Computed values

amorphous 3:1:1 indium-gallium-zinc oxide, O atom (bonded to 2 In and 2 Ga; to 2 In and 1 Ga without the defect; 3.57 Å from the defect) at interstitial H (charge -1; as H on metal; nearest metals Ga at 1.7 Å, In at 1.8 Å, Zn at 2.7 Å, In at 3.2 Å and In at 3.3 Å)
functional: r²SCAN
remark: such values missed their lab check; a learned potential made the glass; usually not the lowest form at this charge
C_Q(¹⁷O): 2.54 MHz
electric field gradient asymmetry parameter: 0.86

the reaction Ru(Cp)* → Ru(cyclo[CCHCHCHCH])* + H* on Ru/Si-terminated CsCl-type RuSi(110)
functional: harmonic transition-state theory on optB88-vdW//rev-vdW-DF2
remark: the same calculation in rev-vdW-DF2 missed its lab check on barriers
decadic logarithm of the forward rate coefficient in s⁻¹ at 200 °C: -3.4
decadic logarithm of the forward rate coefficient in s⁻¹ at 300 °C: -0.7
decadic logarithm of the forward rate coefficient in s⁻¹ at 400 °C: 1.2
log10 of the backward rate constant in site⁻¹ s⁻¹ at 300 °C and unit coverages: 6.0

H-terminated Si0.5Ge0.5(100)-(2×1) (one H per dimer atom) after adsorption of 6.5 O atoms/nm², reaction H2O(g) → O(surface) + H2(g), 1.23 nm² cell
functional: r2SCAN+rVV10
remark: this method missed its lab check on metals; a rebuilt layer, which a real surface needn't reach; one random arrangement of the alloy
mean reaction energy between zero coverage and this coverage: -1.36 eV

loss of one H atom from adsorbed NH2 to the Al/Ni-terminated NiAl(110) surface, leaving NH* and H*
functional: harmonic transition-state theory on r2SCAN+rVV10//rev-vdW-DF2
remark: the same calculation in rev-vdW-DF2 missed its lab check on barriers
decadic logarithm of the forward rate coefficient in s⁻¹ at 200 °C: 5.4
decadic logarithm of the forward rate coefficient in s⁻¹ at 300 °C: 6.8
decadic logarithm of the forward rate coefficient in s⁻¹ at 400 °C: 7.7
log10 of the backward rate constant in site⁻¹ s⁻¹ at 300 °C and unit coverages: 2.8

HfO2 (polar orthorhombic Pca2₁) doped with Y on 6.25% of the cation sublattice and charge-balanced by vacancies on 1.56% of O sites, (111) film at -2% biaxial strain, one quasi-random Hf30Y2O63 cell, single domain, axis 1 the long one and 3 along the polarization as counted from fluorite
functional: r2SCAN+rVV10
remark: not checked against measurements
d33,f along the film normal: -2.88 pm/V

a-SiO2 surface at a coverage of 4.1 OH/nm², band of the O-H stretch of weakly hydrogen-bonded OH bonded to Si (2 modes per cell) at the reacting site after the step O-H* + O-MoCl4* → (O)2MoCl3* + HCl (earlier: MoCl5 binds at O-H and loses Cl as HCl), 1.5 nm² cell
functional: r2SCAN+rVV10
remark: such values missed their lab check in r2SCAN+rVV10; one small patch, and a learned potential made the glass; the product may have lower forms; rough for a hydrogen-bonded group
Morse-corrected vibrational frequency: 3490 cm⁻¹

Cl transfer from ScCp2Cl* to AlH3* to form ScCp2* and AlH3Cl* on Al/Sc-terminated Al3Sc(111)
functional: optB88-vdW//rev-vdW-DF2
remark: the same calculation in rev-vdW-DF2 missed its lab check; a lower path, on which other bonds change too, may exist; only an estimate, as no saddle converged
activation energy relative to the separately adsorbed reactants: 0.74 eV

the gas-phase reaction SnCpMe3 → SnCpMe2 + Me
functional: a collision-limit estimate on ωB97M-V//PBE0-D3(BJ)
remark: not checked against measurements
upper-bound log10 k(p→∞) at 200 °C, with k in s⁻¹: -13.5
upper-bound log10 k(p→∞) at 300 °C, with k in s⁻¹: -7.9
upper-bound log10 k(p→∞) at 400 °C, with k in s⁻¹: -4.0

Se on N's site in free-standing monolayer h-BN
functional: rev-vdW-DF2
remark: depends on the cell's size; not checked against measurements
formation energy when neutral (from solid Se and N2 gas): 5.60 eV

non-crystalline Ga-Zn oxide of metal composition Ga:Zn = 1:1, Zn atom (neighbours O at 1.94, 1.97, 2.01 and 2.07 Å; nearest metal Ga at 2.94 Å; 2.45 Å from the defect) at interstitial H (charge 0; as H on metal; nearest metals Zn at 1.7 Å, Zn at 2.4 Å, Ga at 2.6 Å, Zn at 2.9 Å and Ga at 3.0 Å)
functional: LAK on r2SCAN geometries
remark: a learned potential made the glass; this form is never the stable one in HSE06
site-projected s spin magnetisation (PAW sphere): -0.002 electrons
p-projected spin density integrated over the atomic PAW sphere: -0.001 electrons
net spin of d character in the atom's projector augmented-wave sphere: 0.009 electrons

amorphous HfO2 with 6.7×10¹⁴ OH/cm², reaction Hf(NMe2)4 → HfC8H24N4(H)* (in which the surface's O-H bond parts, with what it took from the surface in brackets; Hf(NMe2)4 = tetrakis(dimethylamido)hafnium) at a full inhibitor layer of hexanethiol (bound by HexSH + OH* → C6H13S* + H2O; 4.2 per nm²), less one molecule per cell,, 1.19 nm² cell, gas at 10 Pa
functional: transition-state theory on rev-vdW-DF2//r2SCAN+rVV10
remark: not checked against measurements; from a constrained structure, not a true saddle; one patch of a glass that a learned potential made; the reference layer relaxed to a lower form; the top may be a constrained point on the way into the layer; with estimated vibrations
activation energy for reaction out of the adsorbed state from the Arrhenius equation at 250 °C: 0.43 eV
log10 of the rate constant from the adsorbed state in s⁻¹ at 250 °C: 7.9
log10 of the backward rate constant (s⁻¹) at 250 °C: 12.7
log10 of the forward rate per site in s⁻¹ at 250 °C, ignoring the reverse reaction: -2.2

one extra H2O molecule (intact or dissociated into two OH groups) in amorphous In-Ga-Zn-O (In:Ga:Zn = 1:2:1), at a site beside a void where it rests at charge 0 as two hydroxyls, with O bonded to Ga at 1.88 Å, In at 2.18 Å, and O bonded to Ga at 1.90 Å, In at 2.33 Å
functional: HSE06 (relaxed in HSE06)
remark: a learned potential made the glass; not checked against measurements, and a related check on crystals missed; one site in one model
energy of the dissociated state (two OH groups) relative to the molecular state: -0.62 eV

TaN in P-6m2, WC-type structure, in shear on (10-11) along [-12-10], other stresses relaxed
functional: r²SCAN
ΔV/V_0 at shear strain γ = 21%: 3.4 %

gas-phase reaction MoF4Cl → MoF3Cl + F
functional: a collision-limit estimate on ωB97M-V//PBE0-D3(BJ)
remark: not checked against measurements
upper-bound log10 k(p→∞) at 200 °C, with k in s⁻¹: -23.3
upper-bound log10 k(p→∞) at 300 °C, with k in s⁻¹: -16.2
upper-bound log10 k(p→∞) at 400 °C, with k in s⁻¹: -11.2

a 5-layer stack of WSe2 in AbA BaB AbA BaB AbA stacking, sites lettered from the bottom, anions in capitals
functional: HSE06 on r2SCAN+rVV10 geometries
remark: not checked against measurements
mean on-site electrostatic potential of layer 2 with respect to that of layer 1 (layers labeled from the bottom): 7.5 mV
mean on-site electrostatic potential of layer 3 with respect to that of layer 2 (layers labeled from the bottom): 0.1 mV
mean on-site electrostatic potential of layer 4 with respect to that of layer 3 (layers labeled from the bottom): -0.1 mV
mean on-site electrostatic potential of layer 5 with respect to that of layer 4 (layers labeled from the bottom): -7.5 mV

non-crystalline In-Zn oxide of metal composition In:Zn = 2:1, O atom (bonded to 4 In at 2.10 to 2.27 Å), defect-free, quenched sample 1
functional: r2SCAN with semicore states
remark: such values missed their lab check; a learned potential made the glass
C_Q(¹⁷O): -1.81 MHz